Calculations on the surface reaction SiBr2N(CH3)2_ads → SiBrN(CH3)2_ads + Br_ads on C54-type TiSi2(131) terminated by both Si and Ti atoms (axis convention a < b < c) with optB88-vdW//rev-vdW-DF2 (remark: not checked against measurements; a bond is so stretched that an adsorbate may be little more than its pieces; a pose with a barely broken bond is lower) yield a ΔEr (each adsorbed species calculated separately) of -0.56 eV.

With rev-vdW-DF2, we obtain for the reaction Ni(CH2CHCH)(Cp)* → Ni(Cp)* + CH2CHCH* on Al-terminated NiAl(100) (remark: this method puts whole depositions too far uphill) a ΔEr (each adsorbed species calculated separately) of -0.89 eV.

With r²SCAN+rVV10//rev-vdW-DF2, we obtain for the reaction CH3CH2OH* → CH3CH2O* + H* on Rh(111) precovered with 1.9 (EtCp) per nm² (1.57 nm² cell) (remark: not checked against measurements; the slab's lower magnetic state isn't used) a ΔEr (each adsorbed species calculated separately) of -0.30 eV.

Calculations on the reaction Hf(N(CH3)2)3(Cp)* → Hf(CH3NCH2)(N(CH3)2)2(Cp)* + H* on Hf/N-terminated HfN(100) with rev-vdW-DF2 (remark: this method puts whole depositions too far uphill) yield a ΔEr (each adsorbed species calculated separately) of -0.85 eV.

Calculations on the reaction CH3OH* → CH3O* + H* on Mo(321) precovered with 10.8 F per nm² (1.11 nm² cell) with r²SCAN+rVV10//rev-vdW-DF2 (remark: not checked against measurements) yield a ΔEr (each adsorbed species calculated separately) of -1.03 eV.

Calculations on the elementary step CHCCHCHC* + * → CCHCHC* + CH* on Pt(111) with r²SCAN+rVV10//rev-vdW-DF2 (remark: not checked against measurements) yield a ΔEr (each adsorbed species calculated separately) of -0.67 eV.

Calculations on the etch step (*Si)SiF3 → *SiF + SiF2(g) (SiF2 leaving; once the site has reacted with 2 HF) on H-terminated Si(110) (one H per surface Si atom) (1.25 nm² surface cell) with HSE06-D3(BJ)//r²SCAN+rVV10 with a CCSD(T) cluster correction (remark: not checked against measurements; may include the relief of strain in an etched pit) yield a reaction energy to the adsorbed products, before desorption of 0.62 eV.

Calculations on the reaction CH3CHCH* → CH2CHCH* + H* on Al/Cu-terminated η2-CuAl(001) (axes b < c < a) with RPBE//rev-vdW-DF2 (remark: not checked against measurements) yield a ΔEr (each adsorbed species calculated separately) of 0.11 eV.

With RPBE//rev-vdW-DF2, we obtain for the reaction Ni(EtCp)2* + H* → Ni(EtCp)* + EtCpH* on Al-terminated Ni2Al3(10-11) (EtCpH: 1-ethylcyclopentadiene) (remark: this method puts whole depositions too far uphill) a ΔEr (each adsorbed species calculated separately) of -2.53 eV.

Calculations on the reaction Al(iPr-amd)(C2H5)2* → Al(C2H5)2* + iPr-amd* on Al/Cu-terminated θ-CuAl2(101) (iPr-amd: N,N'-diisopropylacetamidinate) with rev-vdW-DF2 (remark: this method puts whole depositions too far uphill) yield a ΔEr (each adsorbed species calculated separately) of -0.04 eV.

With r²SCAN+rVV10, we obtain for the reaction Si2Cl6(g) → SiCl3* + SiCl3* (dissociative adsorption) at the two atoms of one dimer (bare Ge and bare Ge) on otherwise hydrogen-covered germanium (001)-(2×1) surface (2.56 nm² surface cell) (remark: not checked against measurements; other bonds change too) an energy of reaction, from isolated reactants to product of -2.42 eV.

With HSE06-D3(BJ)//r²SCAN+rVV10, we obtain for the etch step (*Si)3CH + NF2(g) → (*Si)3C• + NHF2(g) (NF2• taking H) on H-terminated 4H-SiC(000-1) (one H per surface C atom) (0.98 nm² surface cell) (remark: not checked against measurements; on the hexagonally stacked one of this polytype's two terraces; the product is barely a minimum) a ΔE_rxn from isolated reactants to adsorbed products (before desorption) of 0.70 eV and an energy required to desorb the volatile reaction product of 0.44 eV.

Calculations on the reaction Co(tmeda)Cl* → CoCl* + tmeda* on Co/Si-terminated CoSi2(110) (tmeda: tetramethylethylenediamine) with optB88-vdW//rev-vdW-DF2 (remark: this method puts whole depositions too far uphill) yield a ΔEr (each adsorbed species calculated separately) of -0.50 eV.

Calculations on the reaction Zr(CH3)CpCl2* → ZrCpCl2* + CH3* on Al-terminated D023-ZrAl3(110) with optB88-vdW//rev-vdW-DF2 (remark: this method puts whole depositions too far uphill) yield a ΔEr (each adsorbed species calculated separately) of -0.49 eV.

With RPBE//rev-vdW-DF2, we obtain for the reaction Ru(EtCp)2* + H* → Ru(EtCp)* + EtCpH* on Ru(10-11) (EtCpH: 1-ethylcyclopentadiene) (remark: this method puts whole depositions too far uphill) a ΔEr (each adsorbed species calculated separately) of -1.67 eV.

Calculations on the reaction Ir(MeCp)(cod)* → Ir(MeCp)* + cod* on Ir(100) (cod: 1,5-cyclooctadiene) with optB88-vdW//rev-vdW-DF2 (remark: this method puts whole depositions too far uphill) yield a ΔEr (each adsorbed species calculated separately) of -3.47 eV.